Computed values

AgAl₃ [Pmmm] by r²SCAN → volume 16 Å³ per atom
Ag₂SnSb₂ [R3̄m], lattice parameters set to Au₂SnSb₂ values by r²SCAN → computed band gap 0.0 eV
Cu₂SiS₃ [Imm2], (010) in-plane biaxial strain of -2.25%, no out-of-plane cell relaxation by PBEsol → energy relative to the unstrained cell 12.34 meV/atom, mean in-plane stress, positive in tension -5.411 GPa
Y6Cd2AlIn3 [I4mm] by r²SCAN → volume 26 Å³ per atom
TiTa3 [Cmcm] by PBEsol → density of states within about 0.2 eV of the Fermi level 1.612 states/eV per atom
W₂Cu [P3̄m1] by SevenNet-0 (machine-learned potential) (remark: without LO-TO splitting) → highest zone-center phonon frequency 196 cm⁻¹
MgPd₅ [Cmmm], ε_biax = +2.4% in the (001) plane by PET-MAD-S 1.6 (machine-learned potential) → lowest optical phonon at the zone centre (negative if imaginary) 100.3 cm⁻¹
Zr₄S₃SeTe₄ [P3m1], lattice parameters set to Sn₄S₃SeTe₄ values by rVV10 → mean distance to the nearest neighbour 2.746 Å, mean distance from the Zr site to its 6 nearest neighbours 2.803 Å